Calculated properties

The (110) surface plane of RuLa5Te4 (I4/m) was studied in r²SCAN+rVV10, where its surface energy σ equals 0.66 J m-2.